{"compound": "interstitial O2 in amorphous Ga-Zn-O (Ga:Zn = 2:1)", "system": "at a site beside a void where it rests at charge 0 as a triplet O2 molecule, with O bonded to Zn at 2.34 Å, Zn at 2.48 Å, and O bonded to Zn at 2.37 Å", "method": "HSE06 (relaxed in HSE06)", "remark": "a learned potential made the glass; not checked against measurements, and a related check on crystals missed; one site in one model; includes a lasting rearrangement of the glass", "trap depth Ec − Et (0/2-) [eV]": 1.18, "trap depth Ec − Et (0/-) [eV]": 1.58, "trap depth Ec − Et (-/2-) [eV]": 0.79}
{"compound": "amorphous InGaZnO4 of low density (5.24 g/cm³)", "system": "In atom (bonded to 4 O; 2.18 Å from the defect) at an O vacancy (charge 0; the missing O was bonded to 1 In, 1 Ga and 1 Zn; nearest metals Ga at 1.4 Å, Zn at 1.8 Å, In at 2.2 Å, Zn at 3.0 Å and In at 3.5 Å)", "method": "r2SCAN", "remark": "not checked against measurements; a learned potential made the glass; with the core hole its sign may differ", "initial-state In 1s core-level shift (CLS) from the mean In binding energy in the defect-free film [eV]": 0.21, "initial-state ΔBE(In 1s) vs. the same atom without the defect [eV]": 0.13}
{"compound": "ZrO2", "space_group": "P42/nmc", "system": "point defect Sn_{Zr}, under the most favourable growth conditions for the dopant, Δμ_Sn = 0 eV and Δμ_Zr = -5.55 eV relative to the elemental phases", "method": "r2SCAN with HSE06 band edges", "remark": "not checked against measurements", "E_form at the VBM (q = 0) [eV]": 0.56, "E_form at the VBM (q = -1) [eV]": 5.41, "E_form at the VBM (q = -2) [eV]": 9.53, "energy of defect formation with the Fermi level at the gap centre [eV]": 0.56}
{"compound": "zinc-blende InP", "space_group": "F-43m", "system": "interstitial Cu, charge +1, no free-carrier scattering, 1e20 defects/cm³", "method": "HSE06 (partly with r2SCAN force constants) + T-matrix and Boltzmann transport", "remark": "the same calculation in r2SCAN missed its lab check on dopants that give free carriers; the defect's scattering is probably a little low; rough, as it relaxed to another structure than r2SCAN's; that move may be an artifact of one k-point", "mean phonon-defect scattering rate at 0.5 THz (force-constant perturbation only) [ns⁻¹]": 0.0062, "mean phonon-defect scattering rate at 1 THz (force-constant perturbation only) [ns⁻¹]": 0.25, "mean phonon-defect scattering rate at 1.5 THz (force-constant perturbation only) [ns⁻¹]": 5.5, "mean phonon-defect scattering rate at 2 THz (force-constant perturbation only) [ns⁻¹]": 24, "mean phonon-defect scattering rate at 3 THz (force-constant perturbation only) [ns⁻¹]": 20}
{"compound": "epsilon-AuSn2", "system": "relaxed using the r2SCAN functional, a the shortest axis and c the longest", "method": "r2SCAN with spin–orbit coupling + Boltzmann transport with a constant relaxation time", "remark": "the same calculation in r2SCAN missed its lab check on Hall coefficients for a constant mean free path; the mean Hall coefficient's sign depends on the scattering that is assumed", "ordinary RH at 295 K (H ∥ a, low-field limit, negative if electron-like) [×10⁻¹⁰ m³/C]": 5.15, "weak-field ordinary Hall coefficient at 295 K with the magnetic field along the b axis [×10⁻¹⁰ m³/C]": -3.57, "low-field ordinary Hall coefficient RH at 295 K for B ∥ c [×10⁻¹⁰ m³/C]": -17.7, "direction-averaged ordinary low-field Hall coefficient RH at 295 K (negative for electrons) [×10⁻¹⁰ m³/C]": -5.38}
{"compound": "(0001)-oriented β-Si3N4 with 6.0 NH2 and 6.0 NH surface species per nm²", "system": "band of the symmetric C-H stretch of CH2 bonded to C and Si (one mode per cell) at the reacting site after the step N-H* + Si(nPr)Cl3 → N-Si(nPr)Cl2* + HCl, 1.5 nm² surface cell", "method": "rev-vdW-DF2", "remark": "not checked against measurements; the product may have lower forms", "IR band intensity per simulation cell (electric field along the surface normal) [km/mol]": 0.6}
{"compound": "TiN (100), bare", "system": "reaction [C2H3O2]* + MoO2Cl2 → Cl* + [C2H3O2]MoO2Cl* at a full inhibitor layer of acetic acid (bound by AcOH → C2H3O2* + ½ H2; 5.6 per nm²), A = 1.78 nm², P = 10 Pa", "method": "transition-state theory on optB88-vdW//r2SCAN+rVV10", "remark": "not checked against measurements; from a constrained structure, not a true saddle; the adsorbed precursor is ionized, so this holds only at about one per cell; with estimated vibrations", "Ea(from adsorbed state, 400 °C) in the Arrhenius rate law [eV]": 1.06, "common logarithm of the forward reaction rate coefficient (per second, from the adsorbed state) at 400 °C": 2.6, "log₁₀ of the forward reaction rate per surface site (s⁻¹) at 400 °C, back reaction ignored": -4.9}
{"compound": "HfSiO4", "space_group": "I41/amd", "system": "point defect Sn_{Si}", "method": "G0W0 from r2SCAN + r2SCAN relaxation energies", "remark": "the host's gap may be too narrow; not converged with the cell's size; not checked against measurements", "trap level Et − Ev (0/2-) [eV]": 5.83}